crystal; system; method; remark; sensitivity of the defect formation energy to biaxial tensile strain in the (001) plane, charge state -1, electron chemical potential at the VBM [meV/%]; minimum ∂E_form/∂ε over orientations, uniaxial tension along [100] with lateral relaxation, charge state -1, Fermi level at Ev [meV/%]; max ∂E_form/∂ε for [100] uniaxial stress, tension positive, maximum taken over orientations, charge state q = -1, εF = VBM [meV/%]
alpha-quartz O2Si; Hf–Hf complex (Hf_{Si}–Hf_{Si}), in its lowest form at each charge; hybrid DFT (HSE06); "the supercell may bias an open shell's anisotropy; not checked against measurements"; -186; -130; -62